Simulation summary

- NaAu₂Sn (P6₃/mmc): DFT (r2SCAN) calculated density 10.48 g cm⁻³, cohesion energy 3.05 eV per atom, density of states at the Fermi energy 0.183 per eV per atom
- K₂CuInCl₆ (Fm3̄m): r²SCAN+rVV10 calculated density 3.15 g cm⁻³, energy above the convex hull of competing phases 36 meV per atom, cohesion energy 3.28 eV per atom
- Fe₇O₁₀ (P1̄): r²SCAN+U calculated density 5.19 g cm⁻³, energy above the convex hull of competing phases 37 meV per atom
- Sc7Cl10 (Cm): DFT (r2SCAN) calculated density 2.64 g cm⁻³, cohesion energy 4.39 eV per atom, density of states at the Fermi energy 0.22 per eV per atom